Calculated properties

compound; symmetry; case; functional; E_b^exc of the direct-exciton ground state [eV]; energy of the first bright exciton [eV]; refractive index at λ = 589 nm from the Bethe–Salpeter equation
trigonal BaZrV2O8; #164; -; HSE06+BSE; 1.162; 3.598; 2.063
bcc SF6; Im-3m; at 8 GPa; HSE06+BSE; 3.998; 7.456; 1.454